According to HSE06 ΔSCF on r2SCAN geometries, the metal atom (of those within 4 Å) whose 1s level changes most at an O vacancy (charge +2) in a-InGaZnO4 obtained at a quenching rate of 270 K ps⁻¹ (remark: not checked against measurements; a learned potential made the glass; some sites include a lasting rearrangement of the glass) has a scatter (1σ) of the core-level Zn 2p binding-energy shift (over 12 sites where that is Zn) of 0.37 eV.